First-principles data

Task: estimate the DFT (PBE) result for an atomically thin sheet of ordered W₀.₅Mo₀.₅Se₂.
Answer: ionization energy 5.21 eV

Task: estimate the DFT (PBEsol) result for a sheet of Sc3In2GaSe6Te3 (remark: doubtful).
Answer: ionization energy 5.33 eV

Task: estimate the WC result for an atomically thin sheet of tin(IV) selenide (SnSe₂) (+2.4% in-plane uniaxial strain perpendicular to the shortest lattice vector, other dimensions fixed).
Answer: ionization energy 6.02 eV

Q: What does DFT (PBEsol) give for an atomically thin sheet of ordered In₀.₅Ga₀.₅S (remark: doubtful)?
A: The ionization energy is 6.25 eV.

Q: What does DFT (PBE) give for an atomically thin sheet of GaIn₅Se₆ (strained +4.8% along both in-plane axes)?
A: The ionization energy is 5.74 eV.

Task: estimate the hybrid DFT (HSE06) result for an atomically thin sheet of molybdenum(IV) telluride (MoTe₂).
Answer: ionization energy 5.23 eV

Task: estimate the DFT (PBE) result for an atomically thin sheet of chromium phosphorus tetrasulfide (CrPS₄) (strained +0.5% along both in-plane axes).
Answer: ionization energy 5.82 eV

Task: estimate the DFT (LDA) result for an atomically thin sheet of ordered GeS₀.₅Se₀.₅.
Answer: ionization energy 4.63 eV

Q: What does DFT (PBEsol) give for a sheet of SbInSe2Te (remark: doubtful)?
A: The ionization energy is 5.06 eV.

Task: estimate the DFT (PBE) result for a sheet of V2O5 (+3% uniaxial strain along a shortest lattice vector).
Answer: ionization energy 8.73 eV

Task: estimate the rSCAN result for an atomically thin sheet of Si₃C₅ (remark: doubtful).
Answer: ionization energy 5.04 eV

Q: What does DFT (PBEsol) give for a sheet of Sn4SeS7 (remark: doubtful)?
A: The ionization energy is 6.52 eV.

Q: What does hybrid DFT (HSE06) give for an atomically thin sheet of tungsten(IV) selenide (WSe₂)?
A: The ionization energy is 5.47 eV.

Q: What does HSE06@PBE give for an atomically thin sheet of Hg₃AsSe₄I (strained +2% along both in-plane axes) (remark: doubtful)?
A: The ionization energy is 6.30 eV.

Q: What does DFT (PBEsol) give for an atomically thin sheet of ordered InTe₀.₅Se₀.₂₅S₀.₂₅ (remark: doubtful)?
A: The ionization energy is 5.21 eV.

Task: estimate the DFT (PBE) result for a sheet of SnMgO2 (-1% biaxial strain in its plane).
Answer: ionization energy 5.03 eV

Q: What does PBE+SOC give for an atomically thin sheet of MoSSe (remark: doubtful)?
A: The ionization energy is 5.16 eV.

Task: estimate the r2SCAN+D4 result for a sheet of Bi2AsSb3Se4Te5 (+2.4% uniaxial strain along a shortest lattice vector) (remark: doubtful).
Answer: ionization energy 5.16 eV

Q: What does DFT (PBEsol) give for an atomically thin sheet of BO₂N (in-plane uniaxial ε = -0.5%, ⊥ shortest lattice translation) (remark: doubtful)?
A: The ionization energy is 7.52 eV.

Q: What does DFT (PBE) give for an atomically thin sheet of germanium(II) oxide (GeO)?
A: The ionization energy is 5.63 eV.

Q: What does hybrid DFT (HSE06) give for a sheet of Bi2InSbTe6 (+2% biaxial strain in its plane) (remark: doubtful)?
A: The ionization energy is 5.58 eV.

Q: What does DFT (PBE) give for an atomically thin sheet of tin(II) sulfide (SnS) (uniaxially strained by +3.2% along a shortest lattice vector) (remark: doubtful: the k-points may have missed a band edge, or a crossing of bands)?
A: The ionization energy is 4.39 eV.

Q: What does DFT (PBE) give for an atomically thin sheet of platinum ditelluride (PtTe₂) (uniaxially strained by +1.5% along a shortest lattice vector)?
A: The ionization energy is 4.78 eV.

Task: estimate the r2SCAN+rVV10 result for a sheet of VOBr (on the lattice of TiOBr).
Answer: ionization energy 5.82 eV